First-principles data

Q: What does GGA-PBEsol give for orthorhombic ordered ZrMo₀.₅W₀.₅Ge₂Si₂ (C222)?
A: The elastic Debye temperature is 470.4 K.